DFT results

r²SCAN gives CoPd4Zn in P4/mmm, tetragonal (remark: doubtful: the cell isn't fully relaxed) a density of states within about 0.2 eV of the Fermi level of 0.683 states/eV per atom, a spin polarisation near the Fermi level of -57.22 %, a largest spin moment on one atom of 2.323 μB and an orbital moment of the most magnetic element of 0.092 μB.
SOGGA gives Pu2Co in P-62m, hexagonal (+3.6% biaxial strain in the (0001) plane) a density of states within about 0.2 eV of the Fermi level of 3.619 states/eV per atom, a spin polarisation near the Fermi level of 70.29 % and a largest spin moment on one atom of 5.136 μB.